{"formula": "amorphous InGaZnO4 cooled from the melt at 3 K/ps", "case": "O atom (bonded to 1 In, 1 Ga and 1 Zn; 3.07 Å from the defect) at an O vacancy holding one H (charge +1; as H on metal; the missing O was bonded to 3 In; nearest metals In at 2.1 Å, In at 2.1 Å, In at 2.2 Å, Zn at 2.9 Å and Ga at 3.4 Å)", "xc": "r2SCAN meta-GGA", "remark": "not checked against measurements; a learned potential made the glass; without the cell's charged background, about 0.2 eV higher per unit of positive charge; with the core hole its sign may differ", "initial-state oxygen 1s core-electron binding energy minus its mean value in the film without defects [eV]": -0.06, "initial-state ΔBE(O 1s) vs. the same atom without the defect [eV]": 0.30}